Simulation summary

r2SCAN run on Ru diffusion along the coincidence interface of Cu(111) with Ti(0001), matched at 4:3 surface cells, rotated by 30°, Ti strained by -0.6% and -0.6% (remark: this method missed its lab check; an idealized interface; metastable, as the host can rebuild around the defect) finished: energy of the Ru_Cu–V_Cu pair relative to the most stable Ru state there = 0.47 eV